First-principles data

| compound | symmetry | system | functional | remark | magnetic moment [μB per atom] |
|---|---|---|---|---|---|
| rutile VO2 | - | under uniaxial strain of -2.25% in the [110] direction | r²SCAN | - | 0.3 |
| Fe1 Ni1 Pd1 | Imm2, No. 44 | - | GGA-PBEsol | - | 1.2 |
| Fe3 Pd5 Pt2 | P4/mmm, No. 123 | - | LDA | doubtful | 0.3 |
| CmPt2 | Fd-3m, No. 227 | ε = +1% along [111], all other strain components zero | GGA-PBEsol | - | 2.3 |
| Au3 Cu1 Re1 | C2/c, No. 15 | (100)-plane biaxial strain: -2% | GGA-PBEsol | - | 0.2 |
| F6 Ga1 In1 Mn1 | P312, No. 149 | - | LDA | - | 0.6 |
| ordered MnGaAl0.5In0.5 | Pmm2, No. 25 | Pmm2 ordering, 0% unlike pairs | HSE06 | - | 1.0 |
| Cu1 F4 Na2 | P21/c, No. 14 | (010)-plane biaxial strain: +2.4% | PBEsol+U | - | 0.1 |
| MoRhCoCu | F-43m | - | SCAN | not the ground state | 0.3 |
| Fe2Ru4InGa | P4/mmm | - | GGA-PBEsol | - | 0.8 |
| Br2 Cu1 Fe1 I2 | C2, No. 5 | - | HISS | - | 0.0 |
| ordered VReS1.5Te2.5 | P3m1, No. 156 | lattice fixed to that of Mo2Re2S3Te5 | r2SCAN+rVV10 | doubtful | 0.2 |
| MnB4 | Pnnm | - | MS0 | - | 0.1 |
| Fe3 Zn1 | Fm-3m, No. 225 | - | vdW-DF-cx | - | 1.7 |
| Cd2 Cu1 V1 | P4/mmm, No. 123 | lattice fixed to that of VCuGa2 | N12 | - | 0.2 |
| Co1 Cu2 Pb1 Se4 | I-42m, No. 121 | - | revTPSS | - | 0.3 |
| Ga4 Mn1 O8 Zn1 | F-43m, No. 216 | (111)-plane biaxial strain: -2% | r²SCAN | - | 0.4 |
| Bi1 Sb1 U1 | P4/nmm, No. 129 | (001)-plane biaxial strain: +3.6% | LDA+SOC | - | 0.0 |
| Co1 Cu1 Ni8 Sn2 | P3m1, No. 156 | - | HISS | doubtful: the cell isn't fully relaxed | 0.6 |
| MnFeCo4Ga2 | R-3m | R-3m order with 50% unlike pairs | r²SCAN | - | 1.3 |
| Mg5CoS6 | C2/m | - | GGA-PBEsol | - | 0.2 |
| HfTiV2Pd12 | I4/mmm | - | r²SCAN | - | 0.2 |
| Co1 Ni5 Pt2 | I4/mmm, No. 139 | under uniaxial strain of -0.75% in the [001] direction | LDA | - | 0.7 |
| ordered Sr0.5Ca2.5IrO6 | P1, No. 1 | - | GGA-PBEsol | - | 0.3 |